Computed values

* Ba₆HfO₈ (Fm3̄m): r2SCAN (remark: without LO-TO splitting) highest phonon wavenumber at q = 0 (without LO–TO splitting) 558 cm⁻¹
* In₂Al₃As₃Sb₂ (Imm2): PBEsol formation energy -0.21 eV per atom
* Zn₅NiV₄O₁₆ (C2/m): PBEsol+DMFT largest screened d-shell local moment in the paramagnetic phase 1.842 μ_B, largest instantaneous d-shell moment m_inst 1.891 μ_B
* LaBiCu2O2Te2 (P4mm): HSE06 formation energy -1.32 eV per atom